Crystal; System; Theory; Remark; C Bader charge (ground state) [e]; Bader charge of C with the core hole (hole charge included) [e]; Screening electrons gained by the adsorbate with the core hole (Bader count, which overstates charge transfer)
OH-terminated α-cristobalite SiO2(101) bearing 4.9 single Si–OH groups per square nanometer; "C atom (in C4H9AlO; bonded to 3 H and Al) of the adsorbed product of the step O-AlMe(OiPr)* + H → O-AlMe(OCMe2)* + H2 (earlier: AlMe2(OiPr) monomer binds at O-H and loses Me as CH4), coverage 0.61 per nm²"; r2SCAN on r2SCAN+rVV10 geometries; the product may have lower forms; -0.75; -1.38; 0.09